orthorhombic V3W2Mo3 intermetallic [Immm, no. 71], (010) surface plane, t_film = 4.4 Å by HSE (remark: doubtful: it includes the strain energy of another functional's geometry) => surface energy per unit area 3.25 J/m2
Li3Ag8 [C2/m] by OFR2 => electronic DOS in a window of about ±0.4 eV centered on the Fermi energy 0.277 states/eV per atom
monoclinic zinc titanium niobium oxide (ZnTiNb2O8) [P2, no. 3], neutral Nb vacancy defect (Vac(Nb)) (4-fold site), supercell of 24 atoms by DD-RSH-CAM => calculated electronic gap between occupied and empty levels 1.075 eV, total spin moment per cell 5 μB, maximum local spin moment 1.169 μB
WReS4 [P-1], sheet, 1 layer by r2SCAN+D3(BJ) => energy of cleavage 0.41 J/m2